DFT results

Formula; Symmetry; Case; Functional; Remark; ν at 50% cumulative κL [THz]; Phonon MFP Λ at κ_cum/κL = 50% [nm]
4H-SiC; #186; molybdenum substitutional on silicon, 4H phase, silicon k position, q = +2, 1×10²⁶ defects/m³, 300 K, relaxation-time approx., no scattering by free electrons or holes; PBEsol (partly with r2SCAN force constants) + T-matrix and Boltzmann transport; "the same calculation in r2SCAN missed its lab check on dopants that give free carriers; the defect's scattering is probably a little low; from a small supercell, whose images affect the defect strongly"; 2.5; 1400
zincblende InP; -; niobium substitutional on indium, charge state 0, 2 unpaired spins, defect concentration 1e20 cm⁻³, at 300 K in the relaxation time approximation; PBEsol (partly with r2SCAN force constants) + T-matrix and Boltzmann transport; "the same calculation in r2SCAN missed its lab check; leaves out scattering by the defect's spin or reorientation; from a small supercell, whose images affect the defect strongly"; 1.2; 510
zincblende InAs; -; titanium substitutional on indium, q = +1, defect density 1×10²⁰ cm⁻³, RTA at 300 K, without phonon-carrier scattering; HSE06 (partly with r2SCAN force constants) + T-matrix and Boltzmann transport; "the same calculation in r2SCAN missed its lab check on dopants that give free carriers; the defect's scattering is probably a little low"; 0.98; 390
C; #227; substitutional platinum, net charge +1, 1 unpaired e⁻, 1E20 defects/cc, temperature 300 K, relaxation-time approx., free-carrier scattering omitted; r2SCAN + T-matrix and Boltzmann transport; "this method missed its lab check on dopants that give free carriers; leaves out scattering by the defect's spin or reorientation; rough, as its electronic state depends on the k-points; the force constants are rough"; 15; 84
wurtzite GaN; -; hydrogen substitutional on nitrogen, neutral, off-site H, vacancy–interstitial-like, defect concentration 1×10²⁰ cm⁻³, 300 K, RTA; HSE06 (partly with r2SCAN force constants) + T-matrix and Boltzmann transport; "the same calculation in r2SCAN missed its lab check; from a small supercell, whose images affect the defect strongly"; 2.1; 250
zincblende GaAs; #216; tellurium substitutional on arsenic, q = +1, defect density 1×10²⁰ cm⁻³, RTA at 300 K, without phonon-carrier scattering; HSE06 (partly with r2SCAN force constants) + T-matrix and Boltzmann transport; "the same calculation in r2SCAN missed its lab check on dopants that give free carriers; the defect's scattering is probably a little low"; 1.6; 210
MgO (magnesium oxide); #225; nitrogen substitutional on oxygen, defect charge +1, spin moment 2 μB, concentration 1·10²⁰ cm⁻³, RTA solution at T = 300 K, neglecting scattering by free electrons and holes; r2SCAN + T-matrix and Boltzmann transport; "this method missed its lab check on dopants that give free carriers; the defect's scattering is probably a little low; leaves out scattering by the defect's spin or reorientation"; 6.2; 26
cubic BAs; F-43m; interstitial Mg, charge +2, no free-carrier scattering, 1e20 defects/cm³, 300 K, relaxation-time approximation; r2SCAN + T-matrix and Boltzmann transport; this method missed its lab check on dopants that give free carriers; 3.0; 520
zincblende GaP; -; antimony substitutional on phosphorus, charge state 0, defect concentration 1×10²⁰ cm⁻³, T = 300 K, within the RTA; HSE06 (partly with r2SCAN force constants) + T-matrix and Boltzmann transport; the same calculation in r2SCAN missed its lab check; 1.6; 450
w-AlN; -; carbon substitutional on aluminum, 1×10²⁰ cm⁻³ neutral defects, each with 1 unpaired electron and carbon relaxed off-center, at 300 K in the relaxation time approximation; PBEsol (partly with r2SCAN force constants) + T-matrix and Boltzmann transport; "the same calculation in r2SCAN missed its lab check; leaves out scattering by the defect's spin or reorientation"; 3.5; 480
wurtzite InN; P63mc; interstitial H, charge +1, no free-carrier scattering, 1e20 defects/cm³, 300 K, relaxation-time approximation; PBEsol (partly with r2SCAN force constants) + T-matrix and Boltzmann transport; "the same calculation in r2SCAN missed its lab check on dopants that give free carriers; the defect's scattering is probably a little low; from a small supercell, whose images affect the defect strongly; the host's gap nearly or wholly closes in this functional; rough, as an atom is too loosely held to be harmonic"; 1.7; 240
diamond cubic Si; Fd-3m; Ni on Si's site, neutral, 1e20 defects/cm³, 300 K, relaxation-time approximation; r2SCAN + T-matrix and Boltzmann transport; "this method missed its lab check; the change in the bonds probably reaches beyond the atoms calculated; rough, as its electronic state depends on the k-points; rough, as an atom is too loosely held to be harmonic"; 4.3; 51
BN; F-43m; Si on B's site, charge +1, no free-carrier scattering, 1e20 defects/cm³, 300 K, relaxation-time approximation; PBEsol (partly with r2SCAN force constants) + T-matrix and Boltzmann transport; "the same calculation in r2SCAN missed its lab check on dopants that give free carriers; the defect's scattering is probably a little low"; 7.5; 410
ZnInGaO4 (zinc indium gallium oxide); #160; phosphorus substitutional on indium, single-mode RTA at T = 300 K, ordered approximant, net defect charge +2 e, 1×10²⁶ defects/m³, e-ph scattering omitted; PBEsol (partly with r2SCAN force constants) + T-matrix and Boltzmann transport; "the same calculation in r2SCAN missed its lab check on dopants that give free carriers; the defect's scattering is probably a little low; the real, disordered material conducts heat much less well"; 1.3; 250
α-Al2O3; -; silicon substitutional on aluminum, q = +1, defect density 1×10²⁰ cm⁻³, RTA at 300 K, without phonon-carrier scattering; PBEsol (partly with r2SCAN force constants) + T-matrix and Boltzmann transport; "the same calculation in r2SCAN missed its lab check on dopants that give free carriers; the defect's scattering is probably a little low"; 4.8; 51
AlSb; F-43m; Be on Al's site, charge -1, no free-carrier scattering, 1e20 defects/cm³, 300 K, relaxation-time approximation; PBEsol (partly with r2SCAN force constants) + T-matrix and Boltzmann transport; "the same calculation in r2SCAN missed its lab check on dopants that give free carriers; the defect's scattering is probably a little low"; 1.2; 570
zincblende AlP; -; oxygen substitutional on phosphorus, BTE-RTA, T = 300 K, off-centre O with q = -1, n_def = 1 × 10^20 cm^-3, phonon–electron scattering omitted; HSE06 (partly with r2SCAN force constants) + T-matrix and Boltzmann transport; "the same calculation in r2SCAN missed its lab check on dopants that give free carriers; the defect's scattering is probably a little low"; 2.1; 350
β-Ga2O3; #12; carbon substitutional on gallium, tetrahedral Ga site, charge +1, C relaxed off the site, no free-carrier scattering, 1e20 defects/cm³, 300 K, relaxation-time approximation; PBEsol (partly with r2SCAN force constants) + T-matrix and Boltzmann transport; "the same calculation in r2SCAN missed its lab check on dopants that give free carriers; the defect's scattering is probably a little low"; 2.0; 77
β-Si3N4; -; zirconium substitutional on silicon, charge state 0, defect concentration 1×10²⁰ cm⁻³, T = 300 K, within the RTA; r2SCAN + T-matrix and Boltzmann transport; "this method missed its lab check; may not be converged in the phonon mesh; this method makes the pure crystal's conductivity far too high"; 2.6; 300
wurtzite BeO; P63mc; Cl on O's site, charge +1, no free-carrier scattering, 1e20 defects/cm³, 300 K, relaxation-time approximation; HSE06 (partly with r2SCAN force constants) + T-matrix and Boltzmann transport; "the same calculation in r2SCAN missed its lab check on dopants that give free carriers; the defect's scattering is probably a little low"; 8.2; 59